Q: What does DFT-r2SCAN give for a freestanding 2.36 nm (001) film of NbAs (I4$_{1}$md) (16 atomic planes, asymmetric termination (top: Nb), 300 K, I ∥ in-plane <100> axis of lower conductance, from atomic-sphere weights) (remark: magnetic here, unlike the bulk, perhaps spuriously)?
A: The fraction of the ballistic conductance carried by layer 1 from the top (Nb) is 23.2 %, the fraction of the ballistic conductance carried by layer 2 from the top (As) is 1.7 %, the fraction of the ballistic conductance carried by layer 3 from the top (Nb) is 11.7 %, the fraction of the ballistic conductance carried by layer 4 from the top (As) is 1.1 %, the fraction of the ballistic conductance carried by layer 5 from the top (Nb) is 8.6 % and the fraction of the ballistic conductance carried by layer 6 from the top (As) is 0.9 %.